[Ga(C2H3N3)(H2O)5]³⁺ dissolved in water, octahedral, singlet, ligand bound by 1 ring N, protonated at ring N; ligand, in any protonation state: 1,2,3-triazole by B3LYP-D4/C-PCM with no outer waters → gallium–ring nitrogen bond length 2.016 angstrom, shortest Ga–O(water) distance 2.001 angstrom, longest Ga–O(H2O) bond 2.018 angstrom
[Ga(CH3N5)2(OH)2(H2O)2]+ in aqueous media, octahedral, singlet, ligand bound by 2 ring N, protonated at ring N ×2; ligand, in any protonation state: 5-aminotetrazolate by B3LYP-D4/C-PCM with no outer waters → gallium–ring nitrogen bond length 2.084 angstrom, bond distance between gallium and the hydroxyl oxygen 1.893 angstrom, Ga–O(H2O) bond length 2.156 angstrom
aqueous [Ga(C3H3NS)(H2O)5]³⁺, octahedral, singlet, ligand bound by 1 ring N; ligand, in any protonation state: thiazole by B3LYP-D4/C-PCM with no outer waters → gallium–ring nitrogen bond length 2.010 angstrom, shortest Ga–O(water) distance 2.009 angstrom, longest Ga–O(H2O) bond 2.022 angstrom
dication [Ga(C3H4N2)(OH)(H2O)4]²⁺ in water, octahedral, singlet, ligand bound by 1 ring N, protonated at ring N; ligand, in any protonation state: imidazole by B3LYP-D4/C-PCM with no outer waters → gallium–ring nitrogen bond length 1.997 angstrom, bond distance between gallium and the hydroxyl oxygen 1.857 angstrom, shortest Ga–O(water) distance 2.075 angstrom, longest Ga–O(H2O) bond 2.087 angstrom